{"compound": "VRuAs", "space_group": "F-43m", "system": "Te on As's site, in the growth that favours it most", "method": "r2SCAN with HSE06 band edges", "remark": "further charges may be stable", "formation energy with Fermi level in mid gap [eV]": 0.87}
{"compound": "marcasite-type RuTe2", "space_group": "#58", "system": "hydrogen interstitial (H_i), in the growth that favours it most", "method": "r2SCAN with HSE06 band edges", "formation energy with Fermi level in mid gap [eV]": 1.70}